{"formula": "alpha-Al₂O₃", "case": "substitutional Hf impurity at the Al site adjacent to an O monovacancy, charge state -1, total spin 1, approximate point group C1", "xc": "PBEsol on HSE06 geometries", "remark": "the ground state is unsure", "total aluminum spin population [electrons]": 0.55, "total hafnium spin population [electrons]": 0.91, "total oxygen spin population [electrons]": 0.54}
{"formula": "wurtzite AlN", "sg": "P63mc", "case": "Ti on Al's site next to Y on Al's site, charge 0, spin 1/2, about Cs symmetry", "xc": "HSE", "total aluminum spin population [electrons]": 0.05, "total nitrogen spin population [electrons]": 0.10, "total titanium spin population [electrons]": 0.83, "total yttrium spin population [electrons]": 0.02}